Computed values

According to r2SCAN+rVV10, the (001) surface of NbPt5Si2 in P4/mcc (remark: perhaps lowered by a distortion) has a surface energy of 2.0 J/m².

According to r²SCAN, a (001) slab of In₁₄CrGe₆S₂₈ in P-1, #2 has a surface energy of 0.2 J/m².

At the r2SCAN+rVV10 level, SbTe₅ in P2/m, #10 shows a formation energy of 0.0 eV per atom.

At the r²SCAN level, Zr₇RhInAl in P4/mmm, #123 shows a density of 7.04 g/cm³, an energy above competing phases of 30 meV/atom, a cohesive energy of 5.50 eV/atom and a states at Fermi level of 0.75 per eV per atom.